First-principles data

Crystal, Symmetry, System, Functional, Remark, Result
amorphous In-Zn mixed oxide with a molar In-to-Zn ratio of 1:3, -, "O atom (bonded to 4 Zn; 3.85 Å from the defect) at an O vacancy (charge +2; the missing O was bonded to 2 In and 2 Zn; nearest metals In at 2.1 Å, Zn at 2.6 Å, Zn at 2.6 Å, In at 2.7 Å and Zn at 3.2 Å)", HSE06 on r²SCAN geometries, such values missed their lab check; a learned potential made the glass; includes a lasting rearrangement of the glass, C_Q(¹⁷O) 1.97 MHz
gas-phase dissociation Ir(MeCp)(cod)⁺ → Ir(MeCp)⁺ + cod, -, "cod: 1,5-cyclooctadiene", ωB97M-V//ωB97X-D3(BJ), not checked against measurements, energy of dissociation at 0 K 4.82 eV
rutile TiO2, P42/mnm, "Ti vacancy defect, charge -3, spin 1/2, about C1 symmetry, nucleus: Ti with 6 O at 1.75 to 2.14 Å, 1.98 Å from the atom with the most spin", DD-PBE0 on HSE06 geometries, this charge is never the stable one, ⁴⁷Ti Fermi contact term a_iso 3.73 MHz; anisotropic HFCC b(⁴⁷Ti) in A∥ = A_iso + 2b 0.20 MHz; site spin magnetisation (Voronoi-cell integration) -0.025 electrons
Ga/La co-substituted wurtzite AlN with cation-site fractions of 16.7% Ga and 16.7% La, -, "fully relaxed Al32Ga8La8N48 supercell, one special quasi-random structure", PBEsol, -, longitudinal acoustic velocity along c (open circuit) 8.03 km s⁻¹
the reaction Al(CH3)3* → Al(CH3)2* + CH3* on Mo(110) precovered with 7.1 CH3 per nm², -, 1.12 nm² cell, optB88-vdW//rev-vdW-DF2, "the same calculation in rev-vdW-DF2 missed its lab check on clean surfaces' barriers; the layer rearranges into a higher form than its reference, and a lower one may exist; getting through the layer probably has a higher barrier", barrier height from the adsorbed reactant to the transition state 0.96 eV; transition-state energy relative to the gas-phase reactant 0.28 eV
amorphous Al2O3 with 7.2 OH per nm², -, "SiH2Cl2 adsorbed, 1.11 nm² cell", HSE06-D3(BJ)//r²SCAN+rVV10, not checked against measurements; includes a surface proton's move; one patch of a glass that a learned potential made; the slab has a lower form, E_ads of the molecule (negative = bound) -1.24 eV
"(001) face of silicon (2×1 structure, rest of the surface covered with H)", -, "band of the antisymmetric deformation of SiH3 bonded to Ge (mixed with the antisymmetric deformation of SiH3 bonded to Si; 2 modes per cell) at the reacting site after the step Si2H6(g) → SiH3* + SiH3* (at the two atoms of one dimer (bare Si and bare Ge)), computational cell 2.4 nm² in area", PBEsol, "not checked against measurements; the product may have lower forms; rough, from few k-points", total in-plane IR intensity per cell (both components added) 54 km/mol
reaction Ti(CH3)Cl3(g) + 2 [AlI3]2(g) + 13/2 H2(g) → TiAl(s) + 3 AlCl(g) + CH4(g) + 12 HI(g), -, -, CCSD(T) with measured sublimation enthalpies and rev-vdW-DF2's formation energy of the solid, -, reaction enthalpy ΔH at T = 298 K 16.56 eV
"AlMe3 adsorbed on bare NiSi(010), in the setting Pnma, whose b is the shortest axis", -, "coverage 0.89 per nm², reacted: split into AlC2H6 (on Ni and Si) and CH3 (on Si), 1 Al-C and 1 C-H bonds opened and 1 Al-H bond formed", vdW-DF2, "not checked against measurements; the thin slab distorts; counts from the monomer, though the vapour can be largely dimers; the surface is metastable, as it has a lower form; other products may be lower", energy change on reactive adsorption of the gas-phase molecule (negative if exothermic) -1.33 eV
HfCl4 adsorbed on amorphous SiO2 with 4.1 OH per nm², -, "coverage 0.69 per nm², intact", r²SCAN+rVV10, "this method missed its lab check; distant slab atoms move, so it may depend on the cell's size; one small patch, and a learned potential made the glass; the surface is metastable, as it has a lower form", "adsorption energy, negative when adsorption is favourable -1.33 eV"
aqueous ligand substitution [Ta(HPO4)(OH)3(H2O)2] + H3PO4 → [Ta(H2PO4)2(OH)3(H2O)] + H2O, -, "ligand, in any protonation state: phosphate", ωB97M-V/SMD//B3LYP-D4 with no outer waters, "not checked against measurements, and ωB97M-V/SMD's mean absolute error on binding constants is 8.1 log units", logarithm of the equilibrium constant (log_10 K) at 25 °C 8.5; standard Gibbs energy of reaction (ΔrG°) at 25 °C -48.7 kJ/mol
reaction HF + As(OH)2(OAs(OH)2) → AsF(OH)2 + As(OH)3 in aqueous solution, -, "undissociated solutes at 1 mol L⁻¹ in pure water, no explicit solvent molecules", r²SCAN-D4/SMD//B3LYP-D4, checked against only a few measurements; the continuum hydrates HF too weakly, reaction Gibbs energy ΔrG at 25 °C -43.7 kJ/mol
CaCu5-type SrCu5, P6/mmm, -, r2SCAN, not checked against measurements, contribution of open sheets to the total Fermi surface area 77 %; closed hole pocket share of the Fermi surface area 6 %; fraction of the total Fermi surface area in closed electron pockets 17 %
gaseous In(SiH3)2, -, name: bis(silyl)indium, ωB97X-D3(BJ), -, Hirshfeld charge on In 0.23 e; Hirshfeld charge on each silyl ligand -0.12 e; Hirshfeld atomic spin population of indium 0.69; Hirshfeld spin population on each silyl ligand 0.15
[Co(C2H8N2)(H2O)4]2+ in water, -, "octahedral, quartet, ligand bound by 2 amine N; ligand, in any protonation state: ethylenediamine", ωB97M-V/SMD//B3LYP-D4 with 12 explicit outer waters, -, summed IAO partial charge of the outer waters 0.43 e
HCN(ads) → CH(ads) + N(ads) on Al3Sc(111) with mixed Al/Sc termination, -, -, rev-vdW-DF2, not checked against measurements, "energy change of the surface reaction, each species adsorbed on its own -0.53 eV"